We ran HSEsol on a (100)-oriented surface of orthorhombic ordered PbS<sub>0.5</sub>Se<sub>0.5</sub> (Pmn2<sub>1</sub>) (6.4 Å film) and found that its electron affinity is 3.89 eV.

When a (010)-oriented surface of orthorhombic tantalum pentoxide (Cmmm) (19.5 Å film) is calculated with r²SCAN+D3(BJ)-ATM, the electron affinity is 4.47 eV. In the lab, Ta2O5 (phase not stated) shows an electron affinity of 3.2 eV.